Simulation summary

Crystal  Functional  Remark  Exchange frequency per pathway with a surface atom at 250 °C [s⁻¹]  Exchange frequency per pathway with a surface atom at 400 °C [s⁻¹]
lone Mo adatom on 1.5% biaxially compressed Cu(110)  transition-state theory on PBEsol with r2SCAN+rVV10's prefactor  not checked against measurements; the adatom is metastable, as it's lower once it enters or rearranges the surface; functionals disagree on its spin; the prefactor is assumed, and may be tenfold off; only a scale, as the barrier is under 3 kT  1.2e+11  2.2e+11